{"formula": "free-standing (111) slab of polar orthorhombic (Pca21) Hf0.5Zr0.5O2 with 6 cation layers", "case": "polar axis c, Hf and Zr in alternate planes, with 1 × (OH⁻ added on the positive face and H⁺ added on the negative face), doped with 1 Ti for Hf per 45 Å² cell, dopants in the outermost cation layer at the polarization's positive face", "xc": "r2SCAN on r2SCAN+rVV10 geometries", "remark": "not checked against measurements", "solution energy with chemical potentials set by rutile TiO2 and m-HfO2 [eV per Ti]": 0.018}
{"formula": "a free-standing (001) film of 6 cation layers cut from antipolar orthorhombic (Pbca) HfO2", "case": "indexed on a 10.0 × 5.2 × 5.0 Å cell, bare, doped with 1 Ti for Hf per 52 Å² cell, dopants in the middle layers", "xc": "one-shot HSE06 on r2SCAN+rVV10 orbitals and geometries", "remark": "not checked against measurements", "solution energy with chemical potentials set by rutile TiO2 and m-HfO2 [eV per Ti]": 0.397}